First-principles data

We ran GGA-PBEsol on WGeSi in C2/m and found that its density of states within about 0.4 eV of the Fermi level is 0.200 states/eV per atom.
When Ti3Ta2NbC6 in P2/m is calculated with LDA (VWN), the density of states within about 0.4 eV of the Fermi level is 0.299 states/eV per atom.